Computed values

Crystal; Symmetry; Theory; Enthalpy of formation [eV per atom]
SrAu6Ga4; P-6m2, #187; DFT-r2SCAN; -0.38